Computed values

formula & symmetry & case & functional & remark & result \\
\hline
tantalum hemicarbide & P-3m1, trigonal & vacancy-mediated migration of Na, on Ta's site, paired with a vacancy of Ta & PBEsol on r2SCAN geometries & not checked against measurements & E$_{b}$(solute–vacancy), with E$_{b}$ > 0 for attraction 1.40 eV \\
otherwise adsorbate-free AlN(10-10) & - & reaction NH3(g) + Cl* → NH2* + HCl(g) (exchange with a surface group; the molecule's H atom bonds to the surface group's Cl atom, and the rest of the molecule stays on the surface) at a surface Al atom, a neighbouring N bears H, 1.23 nm² cell & r2SCAN+rVV10 & its k-points omit Γ, so the gap may be too wide & energy of the slab's lowest unoccupied state relative to the vacuum level after reaction and removal of any gas-phase product -2.45 eV \\